Compound & Space group & System & lab value & Functional & Remark & Result \\
\hline
NiCoB2(001) surface & #11 & 10.7 Å thick film & - & DFT-PBEsol & - & work function Φ 4.70 eV \\
HfNbCN & #160 & neutral point defect Hf_Nb, cell size N_atoms = 28 & - & DFT-PBEsol & - & electronic DOS in a window of about ±0.4 eV centered on the Fermi energy 0.291 states/eV per atom \\
LiAgS & I4/mmm & - & - & DFT-r2SCAN & - & E_f -0.77 eV per atom \\
rutile HfO2(001) surface & - & 4.8 Å thick film & - & DFT-PBEsol & - & avg. NN distance r_NN 1.989 Å; film thickness (nucleus to nucleus) 3.073 Å; separation of the closest pair of atoms 1.969 Å \\
SiGe & #156 & point defect In_Si (site 2 of 4), substituted fraction x = 1/16 & Si0.5Ge0.5 (alloy, amorphous): optical gap 1.45 eV (film, hydrogenated a-Si,Ge:H, about 50 at.% Ge, glow discharge, Tauc plot) & PBE0 & - & calculated width of the largest electronic gap close to E_F 0.455 eV; calculated HOMO-LUMO gap 0.000 eV \\
CaCu5 & #191 & neutral point defect v_Ca, cell size N_atoms = 36 & - & DFT-r2SCAN & - & electronic DOS in a window of about ±0.4 eV centered on the Fermi energy 0.349 states/eV per atom \\
zincochromite (ZnCr2O4) & - & neutral point defect v_Zn, 28-site supercell, all Δμ = 0 relative to the elemental phases & - & PW91 & not the ground state; doubtful: it includes the strain energy of another functional's geometry & defect formation energy 2.17 eV \\
MgBi(11-20) surface & #187 & 5.5 Å thick film & - & DFT-PBEsol & - & work function Φ 3.08 eV \\
CdMgCl4 & - & freestanding sheet & - & DFT-PBE & - & avg. NN distance r_NN 2.565 Å; vertical distance between the top and bottom atoms 2.964 Å; lattice parameter a 3.773 Å; unit cell dimension b 13.14 Å; average distance from Mg to its 6 nearest neighbors 2.540 Å \\
ZrSnS4 & #10 & - & - & r2SCAN+D3(BJ) & doubtful: the gap is so narrow that the bands may be inverted & electron band mass 0.42 m₀ \\
IrRh2Al3 & C2/m & Cd substituting for Al (next to 2 Ir and 6 Rh), 1 in 12 & - & TPSS & doubtful & electronic DOS in a window of about ±0.4 eV centered on the Fermi energy 0.227 states/eV per atom \\
rutile TiO2 & P42/mnm & (100) surface, 9.3 Å film & TiO2 (rutile, P42/mnm): mean surface energy 2.2 J/m² (surface enthalpy) & WC & doubtful: it includes the strain energy of another functional's geometry & surface energy σ 0.86 J/m^2 \\
CuAl5 & #10 & - & - & EAM (force field) & - & Hill-averaged shear modulus G_H 44.26 GPa; aggregate Young's modulus Y (VRH) 118.6 GPa \\
ZrTiN(100) surface & #31 & 6.3 Å thick film & - & DFT-PBEsol & - & work function Φ 3.10 eV \\
chalcopyrite CuGaTe2(110) surface & #122 & 6.4 Å thick film & - & DFT-PBEsol & - & surface energy σ 0.38 J/m^2 \\
TiIrO4 & Cmmm & - & - & DFT-PBE & - & electronic DOS in a window of about ±0.4 eV centered on the Fermi energy 0.381 states/eV per atom \\